Computed values

Calculations on a surface Si atom (bonded to 3 Si, and to Si of the adsorbate; 1.9 Å below the adsorbate-free surface's top heavy atom) beside reacted SiF2 (turned into ClF2Si (with Cl from the slab, on Si)) on Cl-terminated Si(100)-(2×1) (one Cl per dimer atom) (adsorbed at an areal density of 0.85/nm²) with PBEsol ΔSCF on r²SCAN+rVV10 geometries (remark: its lab check passed, but had no case like this; other products may be lower) yield a Si 2p3/2 BE (vs. E_vac of the adsorbate-free surface, one-point calibration to experiment) of 105.11 eV and a Si 2p3/2 core-level shift with respect to the substrate line of 0.11 eV.